DFT results

[rev-vdW-DF2] AlHCp adsorbed on Al/Cu-terminated θ-CuAl2(101) (remark: some starts fell apart, so it may be short-lived): shortest bond from adsorbate Al to surface Cu = 2.42 Å, shortest bond from adsorbate Al to surface Al = 2.81 Å, shortest bond from adsorbate H to surface Al = 1.76 Å, longest Al-C bond length within the adsorbate = 2.35 Å, longest C-C bond length within the adsorbate = 1.43 Å, Al-H bond length within the adsorbate = 1.75 Å